Computed values

crystal  space group  system  theory  result  measured
HfZr3O8 (hafnium zirconium oxide)  #6  (001)-plane biaxial strain: +1.2%  revTPSS  computed energy band gap 4.42 eV  -
FeCoNi2  Pmm2  -  EAM (force field)  mean atomic volume 11.1 Å³/atom  -
Ta6O13 (tantalum oxide)  #12  +2.4% biaxial strain parallel to (001), zero out-of-plane strain  DFT-PBE  electronic DOS in a window of about ±0.4 eV centered on the Fermi energy 0.316 states/eV per atom; mean biaxial stress (tension positive) 9.250 GPa  -
NaLaVO4 (sodium lanthanum vanadium oxide)  #107  -  PET-OMat-S (machine-learned potential)  lowest optical phonon frequency at Γ (imaginary shown as negative) 79.97 cm^-1  -
spinel sodium molybdate  -  (001)-plane biaxial strain: +1%  DFT (r2SCAN)  lowest optical phonon frequency at Γ (imaginary shown as negative) 116.1 cm^-1; mean clamped-ion dielectric constant 2.789; zero-frequency electronic refractive index (directional average) 1.670; extraordinary minus ordinary refractive index -0.006  unstrained Na2MoO4 (Fd-3m): refractive index 1.714
Ga3AlN4 (gallium aluminum nitride)  #6  -  DFT-PBEsol  conduction-band effective mass 0.21 m₀  -
strontium magnesium fluoride (SrMgF4)  #123  -  DFT-PBE  conduction-band effective mass 0.52 m₀  -
Y2SSe2  P-6m2  -1% biaxial strain in the (0001) plane  DFT-PBEsol  E_strained − E_unstrained 3.218 meV/atom; mean biaxial stress (tension positive) -1.756 GPa  -